HfSiTe₄ (Cmc2₁) was studied in hybrid DFT (HSE06), where its theoretical energy band gap equals 0.71 eV.
LiMgGaO3 (Cmc21) was studied in r2SCAN+rVV10, where its formation energy equals -2.44 eV per atom.
Within hybrid DFT (HSE06), Cs₃Al₁₁O₁₈ (P2₁/m) is found to have a theoretical Eg (direct) of 5.07 eV.
Within r2SCAN+D4, PtTe₅ (P3̄m1) is found to have a compression modulus of 33 GPa.
ScZr₃C₃Br₂ (P2/c) was studied in DFT (r2SCAN), where its compression modulus equals 56 GPa.
Bi₂Sb₃As₃O₁₂ (P1̄) was studied in hybrid DFT (HSE06), where its theoretical Eg (direct) equals 3.65 eV.
yttrium orthoarsenate (YAsO₄) (Cmcm) was studied in a search for surface states (r2SCAN) (remark: may differ on a face or cut of like energy), where its theoretical extent of unoccupied surface states into the band gap equals 0.06 eV, its theoretical energy by which filled surface states extend into the bandgap equals 0.18 eV and its theoretical portion of the bandgap spanned by surface states equals 0.24 eV.
Within DFT (r2SCAN), the Ba₅Ag₂(TeO₆)(PO₄)₂(101̄4) surface (R3̄m) is found to have a γ_surf of 0.72 J m-2.
Within DFT (PBEsol), the (10-11) surface of CoSe (R3m) (no spin) is found to have a γ_surf of 0.75 J m-2.
Within an independent-particle absorption spectrum (r2SCAN, shifted to HSE06's gap), Al₂Si₂B₂O₅N₂(PO₄)(OH) (P1) (gap: HSE06, wavelength: 589, thickness: 500) is found to have a theoretical absorption onset relative to the band gap of 1.15 eV, a n(589 nm) of 1.61 and a birefringence at a wavelength of 589 nm of 0.090.
ZnGeMoO₆ (Pbcn) was studied in hybrid DFT (HSE06), where its theoretical Eg (direct) equals 3.53 eV, its theoretical Eg (with SOC) equals 3.37 eV, its density equals 5.92 g/cm3 and its E_hull (compound itself excluded from the hull) equals 125 meV/atom.
the TaNbN₂(1 0 1) surface (Imm2) was studied in DFT (r2SCAN), where its γ_surf equals 2.95 J m-2.
Within DFT (r2SCAN), the SrHfTeO₆(0001) surface (P312) (remark: may be polar) is found to have a γ_surf of 1.96 J m-2.
Mg₉Sb₂Te₆ (P3̄m1) was studied in r2SCAN+rVV10, where its density equals 4.59 g/cm3, its E_hull (compound itself excluded from the hull) equals 46 meV/atom and its atomization energy per atom equals 3.00 eV per atom.
La₃BiO₆ (Ia3̄) was studied in hybrid DFT (HSE06), where its theoretical Eg (direct) equals 3.65 eV and its theoretical Eg (with SOC) equals 3.21 eV.
Mg₃VS₄ (P3̄m1) was studied in r2SCAN+rVV10, where its formation energy equals -1.57 eV per atom.
ZnTcO₃F₃ (Pmn2₁) was studied in hybrid DFT (HSE06), where its theoretical Eg (direct) equals 4.05 eV and its theoretical Eg (with SOC) equals 3.91 eV.
Within DFT (r2SCAN), Ba₂CaO₂F₂ (I4/mmm) is found to have an atomic volume of 19.0 Å^3/atom.
CaCd₃(OH)S₃Cl (Pmc2₁) was studied in HSE06+D3, where its formation energy equals -1.32 eV per atom.
Within DFT (r2SCAN), the NbPd₂(0 0 1) surface (I4/mmm) is found to have a γ_surf of 2.12 J m-2.
Within r2SCAN+D4, CuScHf₃Ge₄Se₁₂ (R3m) is found to have an atomic volume of 24.5 Å^3/atom.
Within DFT (r2SCAN), GdLu₃O₆ (Ia3̄) is found to have an atomic volume of 14.3 Å^3/atom.
Within DFT (r2SCAN), the (11-22) surface of MnNi5Ge3 (P63/mcm) is found to have an electron work function of 4.65 eV.
Ba₃Ga₃Sn₂SbO₁₄ (P321) was studied in DFT (r2SCAN), where its density equals 5.64 g/cm3, its E_hull (compound itself excluded from the hull) equals 77 meV/atom and its atomization energy per atom equals 4.96 eV per atom.
A Hᵢ center in tetragonal rutile stannic oxide was studied in a hydrogen-like model (on r2SCAN+rVV10's band mass) (remark: a hydrogen-like estimate), where its DD-RSH-CAM donor ionization energy of interstitial hydrogen (level below EC) equals 0.03 eV and its distance of the deepest charge transition level from the closer band edge, calculated with DD-RSH-CAM equals 0.03 eV.
Within DFT (r2SCAN), Cu₃Nb₇O₁₉ (P6₃/m) is found to have an atomic volume of 11.7 Å^3/atom.
Within r2SCAN+rVV10, Na₅PS₄Br₂ (Amm2) is found to have a net magnetic moment μ of 0.00 μ_B/atom.
Y₂MnIr₅B₂ (P4/mbm) was studied in DFT (r2SCAN) (remark: with spin-orbit coupling), where its E_hull (compound itself excluded from the hull) equals 42 meV/atom.
Mg₉Sb₂AsN₃ (Cmmm) was studied in hybrid DFT (HSE06), where its theoretical Eg (direct) equals 1.74 eV.
Within r2SCAN+rVV10, the PdRuIr₂Te₈(2 0 1̄) surface (P2₁/m) (remark: perhaps lowered by a distortion) is found to have a γ_surf of 0.84 J m-2.
Within DFT (r2SCAN), Li₆Mg₃Hf₂Zr₄N₁₂ (C2/m) is found to have an atomic volume of 10.6 Å^3/atom.
Within DFT (r2SCAN), the Ta₅WCrC₅(2 0 3̄) surface (Cm) is found to have a γ_surf of 1.97 J m-2.